Calculated properties

Calculations on BaNi5Ge3 (Cmcm) with r2SCAN yield a distance between the nearest nickel and germanium atoms of 2.33 angstrom and a distance between the nearest barium and germanium atoms of 3.26 angstrom.
With r2SCAN, we obtain for Y7Co2Te2 (Imm2) a bulk modulus B of 58 GPa.
Calculations on Na3Y3NpS8 (R-3m, #166) with r2SCAN yield a magnetic moment per atom of 0.00 μ_B/atom.
With r²SCAN+rVV10, we obtain for NaTlReCl6 (P-31c) a magnetic moment per atom of 0.00 μ_B/atom.